Formula	Space group	Case	Method	Remark	Result
(110)-oriented ZnSiP2 surface	Pca2_1, #29	-	r2SCAN	-	surface energy 0.90 J/m²
SiO2	I4/mmm, #139	face: (0 0 1)	r2SCAN	-	surface energy of the lowest termination of (001) 0.79 J/m²
KPt4CdSi2	I-42m, #121	-	r2SCAN	-	volume 24.5 Å³ per atom
Ge3SiO8	Cmmm	-	r2SCAN	-	shear modulus 165 GPa; Young's modulus 410 GPa
Ti4In2GaC2	P6_3/mmc, #194	-	r2SCAN	-	formation energy -0.68 eV per atom
TiNi8Rh3Pt5Zn2Al13	P1, #1	-	r2SCAN	-	bulk modulus 188 GPa
Ba2AlNbO6	R-3m, #166	F interstitial	r²SCAN, against HSE06's band edges	-	defect's donor level, below the conduction-band bottom 2.22 eV; defect's deepest level, from the nearer band edge 2.00 eV; defect's acceptor level, above the valence-band top 2.00 eV
AgMg2GaTe4	I-42m, #121	-	r²SCAN+rVV10	-	calculated band gap 1.75 eV
InSiSe3	P-31m, #162	-	the study of doping limits (r²SCAN+rVV10, against HSE06's band edges)	-	n-type doping limit below the conduction-band bottom -0.45 eV
Th2Co3	Cmce, #64	-	r2SCAN	-	bulk modulus 96 GPa
(100)-oriented CuGe4Te4 surface	P-43m, #215	-	r2SCAN	perhaps lowered by a distortion	surface energy 0.20 J/m²
Ca4HfN4	I-42m	-	r²SCANh	-	volume 21.3 Å³ per atom
Bi2OF4	Cmcm	-	r²SCAN+rVV10	-	formation energy -2.32 eV per atom
YPaO4	C2/m, #12	-	HSEsol	-	net magnetic moment 0.00 μB per atom
(011)-oriented Fe2Cr3O12 surface	Pbcn, #60	-	r²SCAN+U+rVV10	-	surface energy 0.59 J/m²
Mg2ScAlO5	Cmcm, #63	-	r2SCAN	-	net magnetic moment 0.00 μB per atom
Sc4Ru2ZnGa	P4/mmm, #123	-	r2SCAN	-	formation energy -0.58 eV per atom
KLaBi2O5	Pnma, #62	-	HSE06	-	calculated least direct gap 3.02 eV; calculated band gap with spin-orbit coupling 2.96 eV
CaAl2SiN4	P3121	(0001) surface	r2SCAN	-	ionization potential 4.11 eV
Ba2PdSi	R3m, #160	-	r2SCAN	-	volume 38.3 Å³ per atom
CuAlF6	P21/c	-	r²SCAN+rVV10	-	bulk modulus 58 GPa
TlAuS2	P4/mbm, #127	-	HSE06	-	calculated band gap 0.78 eV
MnCo2As	Fm-3m	-	r2SCAN	-	shear modulus 80 GPa; Young's modulus 212 GPa
NaTi2W7Si18N36	P-6m2, #187	-	r2SCAN	-	bulk modulus 87 GPa